Calculated properties

Calculations on InAlPAs (11-20) (#160) (6.1 Å thick film) with HSE06@PBE yield an ionization energy of 5.63 eV.

Calculations on ordered In0.5Ga0.5P (100) (#31) (4.0 Å thick film) with DFT (PBEsol) yield an ionization energy of 5.52 eV.

Calculations on hexagonal-diamond Ge (11-20) (#194) (hydrogen-terminated film, 12.0 Å thick) with DFT-LDA yield an ionization energy of 4.40 eV.

Calculations on the (11-20) surface of MgCdS2 (P3m1) (4.0 Å film) with DFT-LDA yield an ionization energy of 6.62 eV.

Calculations on a freestanding sheet of BN (#42) (N = 3 layers) with optB88-vdW yield an ionization energy of 5.99 eV.

Calculations on wurtzite AlAs (11-20) (12.1 Å thick film) with DFT (PBE) yield an ionization energy of 5.39 eV. When AlAs (F-43m) is measured, the ionisation energy is 6 eV.

With DFT-LDA, we obtain for rock salt YN (110) (#225) (6.9 Å thick film) an ionization energy of 3.22 eV.

With PBE+D3(BJ), we obtain for clinoenstatite-type MgGeO3 (001) (7.7 Å thick film) an ionization energy of 6.49 eV.

Calculations on the (001) surface of moganite (SiO2) (3.4 Å thick film) with AM05 yield an ionization energy of 8.42 eV. In experiments on SiO2 (amorphous), the ionisation energy is 9.4 eV.

With DFT (PBE), we obtain for the (100) surface of AlGaAs2 (P-4m2) (18.3 Å film) an ionization energy of 5.09 eV.

Calculations on the (101) surface of Bi2O2Se (I4/mmm) (11.2 Å film) with DFT-LDA yield an ionization energy of 4.68 eV. Measurements on Bi2O2Se (I4/mmm) find an ionisation energy of 5.1 eV (n-type, valence band level).

With LAK, we obtain for zinc blende Si0.5Ge0.5 (110) (#216) (hydrogen-terminated film, 9.8 Å thick) an ionization energy of 4.77 eV.